First-principles data

r2SCAN predicts that an In atom (bonded to 5 O at 2.07 to 2.23 Å) in amorphous In-Ga-Zn oxide (In:Ga:Zn = 3:1:2) (defect-free, quenched sample 5) (remark: such values missed their lab check, which had only other elements; a learned potential made the glass) has a C_Q (e²qQ/h) of ¹¹⁵In of 324 MHz and a quadrupolar asymmetry of 0.39.

HSE06 gives yttrium-doped wurtzite Al$_{0.75}$Sc$_{0.25}$N (12.5% of cation sites) (stress-free, one quasi-random Al30Sc12Y6N48 cell) (remark: not checked against measurements) an a-axis lattice parameter of 3.323 Å and a c-axis lattice parameter of 5.026 Å.

HSE06 on r2SCAN geometries predicts that an In atom (neighbours O at 2.06, 2.11, 2.14, 2.16 and 2.20 Å; nearest metal In at 3.20 Å; 4.74 Å from the defect) at an O vacancy (charge +1; the missing O was bonded to 3 In and 1 Ga; nearest metals In at 1.9 Å, Ga at 2.0 Å, In at 2.7 Å, In at 2.7 Å and In at 3.6 Å) in amorphous In-Ga-Zn oxide (In:Ga:Zn = 3:1:1) (remark: a learned potential made the glass; this form is never the stable one in HSE06) has a N$_{s}$↑ − N$_{s}$↓ in the atom's PAW sphere of 0.003 electrons, a spin-up minus spin-down p occupancy of the atom's PAW sphere of 0.001 electrons and a d-orbital spin population in the atom's PAW sphere of 0.001 electrons.

r2SCAN+rVV10//rev-vdW-DF2 predicts that the surface reaction COH(ads) → OH(ads) + C(ads) on the Si/Ti-terminated (131) face of C54-TiSi$_{2}$ (lattice parameters a < b < c) (remark: not checked against measurements; the surface itself rearranges) has an energy of reaction with all species adsorbed separately of -1.38 eV.

r2SCAN+rVV10 predicts that the reaction GeH3* + H* → GeH2* + H2(g) (elimination from an adsorbed fragment; the group's H leaves with the other site's H, and its Ge atom bonds to that site) at two neighbouring rebonded atoms at a step's foot (Si-GeH3 and Si-H) on otherwise H-terminated Si(001)-(2×1) with rebonded SB steps (4.73 nm² cell) has a TS distance between the two H atoms that become bonded of 0.90 Å, a R(Ge-Si) in the transition-state geometry, new bond of 3.04 Å, a R(Ge-H) in the transition-state geometry, bond broken of 2.26 Å, a R(Si-H) in the transition-state geometry, bond broken of 1.76 Å and a lower bound on ν‡ (imaginary mode, absolute value) of 924 cm^-1.

PBEsol ΔSCF on HSE06 geometries predicts that an N atom (bonded to 1 H at 1.00 Å and 3 Ga at 1.95 to 1.96 Å; bonded to the added H; 1.2 Å into the GaN from the interface at the N face (000-1) of GaN) at interstitial H (charge +1; 0.2 Å into the GaN from the interface at the N face (000-1) of GaN) in a stack of epitaxial Al$_{0.25}$Ga$_{0.75}$N constrained to the in-plane lattice of its GaN(0001) substrate (remark: atoms' shifts narrowly missed their lab check; one small model of the interface; the alloy is an ordered stand-in) has a ΔE$_{B}$(N 1s) with respect to the mean E$_{B}$ inside the GaN without the defect of 1.05 eV, an initial-state N 1s CLS vs. the mean line of the defect-free GaN interior of 0.66 eV and a core-hole screening term in the nitrogen 1s photoemission shift from the mean line inside the GaN before the defect is introduced of 0.39 eV.

HSE06 predicts that an O vacancy near the interface of SiO2 on the polar faces of GaN (3.6 Å into the amorphous SiO2 from interface 1, the Ga face, (0001), of GaN against SiO2, at a site bonded to 2 Si, Fermi level at the VBM of GaN, against O2 molecules) (remark: one site in one model; not checked against measurements) has a ΔE$_{f}$, charge state 0 of 6.01 eV.

r2SCAN predicts that Sc-site Hf at the (111) superlattice intrinsic stacking fault in Al$_{3}$Sc (Pm$\bar{3}$m) (with a shift of 1/3[-1-12]) (remark: not checked against measurements) has a segregation energy at the site closest to the fault plane (negative = bound) of 0.095 eV, a minimum segregation energy among sites near the fault, negative if attractive of 0.015 eV and a Δγ per 1% of sites (dilute random solution estimate) of 1.9 mJ/m².

r2SCAN+rVV10 predicts that a single ruthenium adatom on Ta(110) whose surface layer is a quarter Al (remark: this method missed its lab check on metal adatoms; the added element's arrangement is assumed) has an adsorption energy relative to the free atom (negative = bound) of -6.735 eV.

r2SCAN gives an O atom (bonded to 1 In and 2 Ga; 2.63 Å from the defect) at an O vacancy holding two H (charge 0; as two H on metals; the missing O was bonded to 2 In and 1 Ga; nearest metals Ga at 1.9 Å, In at 2.0 Å, In at 2.5 Å, Zn at 3.1 Å and Ga at 3.4 Å) in amorphous phase of InGaZnO$_{4}$ (3 K/ps quench) (remark: such values missed their lab check; a learned potential made the glass) an oxygen-17 quadrupolar coupling C_Q of 5.37 MHz and a quadrupolar asymmetry of 0.49.

r2SCAN gives the 3C polytype of SiC (F-43m) in which gallium substitutes for 0.926% of the carbon atoms (4.5×10²⁰ dopants per cm³) (periodic array of neutral dopants, at the undoped r2SCAN lattice, no spin-orbit coupling) (remark: not checked against measurements) a calculated undoped host band gap of 1.720 eV.

RPBE//rev-vdW-DF2 gives BH3 adsorbed on Ir(111) (remark: the same calculation in rev-vdW-DF2 missed its lab check on binding energies) an adsorption Gibbs free energy ΔG$_{ads}$(T, p) at T = 200 °C and p = 10 Pa, harmonic approximation of -1.01 eV, an adsorption Gibbs free energy ΔG$_{ads}$(T, p) at T = 300 °C and p = 10 Pa, harmonic approximation of -0.76 eV and an adsorption Gibbs free energy ΔG$_{ads}$(T, p) at T = 400 °C and p = 10 Pa, harmonic approximation of -0.52 eV.

r2SCAN predicts that interstitial N segregated to the Al$_{3}$Sc(111)/α-quartz SiO$_{2}$(0001) interface with O termination of the SiO$_{2}$ (most stable site, one solute atom per 0.87 nm², matched at 3:4 surface cells, rotated by 30°, SiO2 strained by 1.7% and 1.7%) (remark: an idealized interface, with no sites tried inside the SiO2; the partner has distorted; a lower structure may exist) has a d$_{min}$(N-Al) at the N solute of 1.92 Å, a d$_{min}$(N-Sc) at the N solute of 2.04 Å and a Voronoi cell volume of the N solute of 13.5 Å³.

r2SCAN+rVV10 gives the reaction Ru(tmm)(CO)3 → Ru(tmm)(CO)2* + CO (Ru(tmm)(CO)3 = tricarbonyl(trimethylenemethane)ruthenium) at a full inhibitor layer of butylphosphonic acid (bound by BuPO3H2 + OH* → PC4H10O3* + H2O; 3.4 per nm²) on amorphous TiO2 with 4.1 OH per nm² (1.46 nm² cell) (remark: one patch of a glass that a learned potential made) a Bader partial charge on the reacting O atom in the transition-state structure of -1.02 e, a Bader partial charge on the reacting Ru atom in the transition-state structure of 0.87 e and a Bader partial charge on the reacting C atom in the transition-state structure of 1.13 e.

r2SCAN gives an added Ru atom in a-Nb$_{2}$O$_{5}$ (mean over cells' lowest sites) (remark: not checked against measurements; a learned potential made the glass; charge or spin leaves the guest in some cells) a (0/+) level relative to the valence band maximum of 2.67 eV.

r2SCAN with HSE06 band edges + a polaron self-interaction correction predicts that As$_{\mathrm{Si}}$ in Si$_{2}$CN$_{4}$ (Aea2) (remark: may be too deep; a charge may not be stable; the host's gap may be too narrow; this method missed its lab check) has a (0/+) level relative to the valence band maximum of 2.47 eV, a (0/+) level's depth below the conduction band minimum of 3.30 eV, a (−/0) level relative to the valence band maximum of 2.60 eV and a (−/0) level's depth below the conduction band minimum of 3.17 eV.

r2SCAN+rVV10 gives the removal of one surface atom as HfF4(g) on rearranged form of bare monoclinic HfO2(001), after replacing 5.7 O per nm² by 2 F each (1.05 nm² cell) (remark: not checked against measurements; an upper bound) a lowest removal energy found among the sites, with any ligands supplied by the surface of 4.99 eV.

transition-state theory on r2SCAN-D4//PBE0-D3(BJ) gives the gas-phase reaction Ge(tBu)Cl3 → GeHCl3 + Me2C=CH2 (remark: not checked against measurements) a base-10 logarithm of the high-pressure limiting rate constant (in s⁻¹) at 200 °C of -24.7, a base-10 logarithm of the high-pressure limiting rate constant (in s⁻¹) at 300 °C of -18.0 and a base-10 logarithm of the high-pressure limiting rate constant (in s⁻¹) at 400 °C of -13.3.

ωB97M-V/SMD//B3LYP-D4 predicts that the intermediate in the aqueous cleavage of the Si-O bond of Si(OH)3-OSiH3 (a cluster model of SiO2) by water (no further explicit waters, etchant at 1 mol/L, associative path; at this point: adduct) has a WBI(Si–O_leaving) of 0.59, an intrinsic atomic orbital partial charge on the central silicon atom of 1.90 e and an IAO charge q(O) of the leaving atom of -1.05 e.

HSE06 on r2SCAN geometries gives a Zn atom (bonded to 4 O; 2.70 Å from the defect) at interstitial H (charge -1; as a hydroxyl; nearest metals In at 2.3 Å, Zn at 2.4 Å, Zn at 2.6 Å, In at 2.7 Å and Zn at 2.7 Å) in amorphous In-Zn mixed oxide with a molar In-to-Zn ratio of 1:3 (remark: such values missed their lab check; a learned potential made the glass; it may ionize in a larger cell; metals trap two of the electrons, and in HSE06 such forms are almost never as stable as charge +1) a ⁶⁷Zn quadrupolar coupling constant C_Q of 25.9 MHz.

r2SCAN gives the coincidence interface of Rh(111) with N-terminated WC-type TaN(0001) (matched at 16:13 surface cells, rotated by 13.9°, TaN strained by 1.5% and 1.5%) (remark: an idealized interface) a lowest formation energy of an interfacial Rh vacancy (against bulk Rh) of 0.28 eV and a lowest formation energy of an interfacial Rh interstitial (against bulk Rh) of 4.66 eV.

PBE0-D3(BJ) predicts that the gas-phase reaction BiH2(NiPr2) → BiH2 + NiPr2 (remark: not checked against measurements) has a BDE at 298 K of 146.9 kJ/mol and a ΔS of reaction at T = 298 K and p = 1 bar of 177 J/(mol K).

HSE06 gives P on C's site next to interstitial H in 4H-SiC (P63mc) (in its lowest form at each charge) (remark: the pair may not be bound; not checked against measurements) a lowest principal value of the elastic dipole tensor for q = +2, E$_{F}$ = E$_{VBM}$ (positive = expansive) of 16.1 eV, a middle eigenvalue of the elastic dipole tensor, charge state +2, E$_{F}$ at the valence band maximum (positive for lattice expansion) of 22.8 eV and a maximum eigenvalue of the elastic dipole tensor P$_{ij}$ for q = +2 and E$_{F}$ = E$_{VBM}$ (positive = expansive) of 23.6 eV.

r2SCAN predicts that an O atom (neighbours Ga at 1.81 Å (which has 4 O), Ga at 1.81 Å (3 O), Zn at 1.97 Å (4 O); 3.06 Å from the defect) at an O vacancy holding one H (charge 0; as H on metal; the missing O was bonded to 2 Ga and 1 Zn; nearest metals Ga at 1.8 Å, Ga at 1.9 Å, Zn at 2.6 Å, Ga at 3.5 Å and Zn at 3.6 Å) in amorphous In-Ga-Zn oxide (In:Ga:Zn = 1:3:2) (remark: not checked against measurements; a learned potential made the glass; this form is never the stable one in HSE06) has a one-third of the trace of the ¹⁷O hyperfine tensor of -70.9 MHz, an oxygen-17 principal hyperfine parameter A of smallest magnitude of -57.8 MHz, a ¹⁷O HFC tensor principal value of intermediate magnitude of -58.4 MHz and a principal value of A(¹⁷O) with the largest magnitude of -96.4 MHz.

PBEsol (partly with r2SCAN force constants) + T-matrix and Boltzmann transport gives Sb$_{\mathrm{Si}}$ in zinc-blende GeSi (ordered model, charge +1, no free-carrier scattering, 1e20 defects/cm³) (remark: the same calculation in r2SCAN missed its lab check on dopants that give free carriers; the real, disordered material conducts heat much less well) a mean inverse phonon lifetime at 0.5 THz from defect-induced force-constant changes alone of 0.0011 ns⁻¹, a mean inverse phonon lifetime at 1 THz from defect-induced force-constant changes alone of 0.023 ns⁻¹, a mean inverse phonon lifetime at 1.5 THz from defect-induced force-constant changes alone of 0.20 ns⁻¹, a mean inverse phonon lifetime at 2 THz from defect-induced force-constant changes alone of 2.4 ns⁻¹, a mean inverse phonon lifetime at 3 THz from defect-induced force-constant changes alone of 26 ns⁻¹ and a mean inverse phonon lifetime at 4 THz from defect-induced force-constant changes alone of 14 ns⁻¹.

ωB97M-V/C-PCM//B3LYP-D4 gives the aqueous cleavage of the Si-C bond of Si(OH)F2-CH2SiH3 (a cluster model of SiC or SiCO) by F⁻ (3 further explicit waters, etchant at 1 mol/L, associative path) (remark: this method missed its lab check) a free energy of the pre-reaction complex with respect to the isolated reactants at 25 °C of 11.3 kJ/mol, an activation free energy from the separated reactants to the first transition state (Si–F bond formation) at 25 °C of 23.2 kJ/mol, a Gibbs free energy change for forming the intermediate adduct from the separated reactants at 25 °C of -3.3 kJ/mol, a Gibbs energy of the second transition state relative to the separated reactants (Si-O forms, Si-C breaks and H transfer, 25 °C) of 128.3 kJ/mol and a ΔG(separated reactants → product complex) at 25 °C of -96.2 kJ/mol.

r2SCAN+rVV10 gives the (101)-oriented head-to-tail 90° domain wall in the Pca21 phase of Hf$_{0.5}$Zr$_{0.5}$O$_{2}$ (a twin that exchanges a and c, by the operation (c,b,a), cations ordered in planes that alternate along b) a l$_{av}$(Hf), domain interior of 2.144 Å, a l$_{av}$(Zr), domain interior of 2.160 Å, a Zr mean bond length (domain wall) of 2.186 Å, a Hf mean bond length (domain wall) of 2.137 Å, an average Zr bond length at the saddle point of domain-wall motion of 2.208 Å and an average Hf bond length at the saddle point of domain-wall motion of 2.150 Å.

RPBE//rev-vdW-DF2 predicts that CH$_{3}$NC* dissociation into CH$_{3}$N* and C* on the Al-terminated RuAl(100) surface has an E$_{TS}$ − E$_{IS}$, with the adsorbed reactant as initial state of 1.31 eV.

ωB97M-V/SMD//B3LYP-D4 gives the second transition state in the aqueous cleavage of the Si-O bond of Si(OSiH3)F2-OSiH3 (a cluster model of SiO2) by HF with HCl (3 further explicit waters, etchant at 1 mol/L, its parts already together, associative path; at this point: H transfer) a WBI(Si–O_leaving) of 0.48, an intrinsic atomic orbital partial charge on the central silicon atom of 2.02 e and an IAO charge q(O) of the leaving atom of -0.91 e.

ωB97M-V//ωB97X-D3(BJ) predicts that bond scission in a free GaCl(AsH$_{3}$) molecule to form GaCl and AsH$_{3}$ (remark: not checked against measurements) has a bond dissociation energy (BDE) at 0 K of 0.09 eV.

LAK on r2SCAN geometries gives an O atom (neighbours Ga at 1.81 Å (which has 4 O), Zn at 2.03 Å (4 O), In at 2.13 Å (4 O), Zn at 2.37 Å (4 O); 3.45 Å from the defect) at an O vacancy (charge +1; the missing O was bonded to 2 In and 1 Zn; nearest metals In at 2.1 Å, In at 2.3 Å, Zn at 2.3 Å, In at 3.0 Å and In at 3.2 Å) in a-InGaZnO (In:Ga:Zn = 2:1:3) (remark: a learned potential made the glass; this form is never the stable one in HSE06) a N$_{s}$↑ − N$_{s}$↓ in the atom's PAW sphere of 0.005 electrons and a spin-up minus spin-down p occupancy of the atom's PAW sphere of 0.049 electrons.

r2SCAN predicts that V$_{\mathrm{O}}$ in α-quartz GeO$_{2}$ (P3$_{1}$21) (charge +2) (remark: such values missed their lab check) has an initial-state ΔBE(O 1s) vs. defect-free crystal (single atom at r = 4.4 Å from defect center) of 2.40 eV, an initial-state ΔBE(O 1s) vs. defect-free crystal (single atom at r = 4.7 Å from defect center) of 2.79 eV, an initial-state ΔBE(Ge 2p) vs. defect-free crystal (single atom at r = 4.8 Å from defect center) of 1.03 eV, an initial-state ΔBE(O 1s) vs. defect-free crystal (single atom at r = 5.2 Å from defect center) of 1.23 eV, an initial-state ΔBE(Ge 2p) vs. defect-free crystal (single atom at r = 5.8 Å from defect center) of 1.45 eV and an initial-state ΔBE(Ge 2p) vs. defect-free crystal (single atom at r = 6.0 Å from defect center) of 1.47 eV.